Simulation summary

[r2SCAN+SOC] Y2N [R-3m]: mean density of states in a window of roughly ±0.2 eV centred on E_F = 0.650 states/eV per atom, ⟨v_F⟩ = 3.465 10⁵ m/s